DFT results

| Crystal | Symmetry | Functional | Result |
|---|---|---|---|
| PbCu2O2 | C2/c | r2SCAN+rVV10 | net spin moment 0.00 μB/atom |
| C6H5ON2Cl | P21/c | HSE06 | calculated energy gap 4.86 eV |
| BaMnTeO6 | P312 | r²SCAN | shear modulus G 47 GPa; Young's modulus E 122 GPa |
| In3AlO6 (21-34) surface | R-3 | band alignment in G0W0 (on r2SCAN's bands) | G0W0 ionization potential 7.65 eV; EA (G0W0) 3.78 eV; CBM energy above the H⁺/H₂ redox level at pH 7 (G₀W₀) 0.25 eV; depth of the G₀W₀ valence band maximum below the water oxidation level at pH 7 2.40 eV; limiting driving force for water splitting at pH 7 on the most stable surface (G0W0) 0.25 eV |